Simulation summary

The reaction La-O + NH3 → La-NH2 + H-O of one molecule with one La-O bond in amorphous phase of LaAlO3 (pre-reactive complex, one site selected for low E_TS: d(La–O) = 2.28 Å, CN(attacked La) = 6 O, CN(leaving O) = 3 La, angles to the bond 103° and 114°) was studied in r2SCAN+rVV10 (remark: a learned potential made the glass; other bonds change too), where its Bader charge on the attacked La atom equals 2.11 e, its Bader charge on the leaving O atom equals -1.34 e, its q_Bader(N of the molecule) equals -1.47 e and its Bader charge of the transferred hydrogen equals 0.44 e.

Within r2SCAN+rVV10, the reaction La-O + H2O → La-OH + H-O of one molecule with one La-O bond in amorphous phase of La2Si2O7 (product state at one 2.16 Å bond chosen for a low-energy transition state, attacked La bonded to 6 O, leaving O bonded to 3 La at 127° and 138° to that bond) (remark: a learned potential made the glass; other bonds change too; the attacked bond doesn't fully break) is found to have a Bader charge on the attacked La atom of 2.23 e, a Bader charge on the leaving O atom of -1.34 e, a q_Bader(O of the molecule) of -1.33 e and a Bader charge of the transferred hydrogen of 0.60 e.